DFT results

According to r2SCAN, a regular Si-Si bond with added H and NH2 near the interface of nitrided SiO2 on Si(001) (1.2 Å into the Si from interface 1) (remark: one site in one model; a lower structure may be missing; not checked against measurements) has a passivation reaction energy (exothermic negative), exchanging atoms with H2 and N2 gas molecules, Fermi level at mid-gap of silicon of -0.98 eV and a passivation reaction energy (negative if exothermic) from NH3 (Fermi level at mid-gap of Si) of 0.01 eV.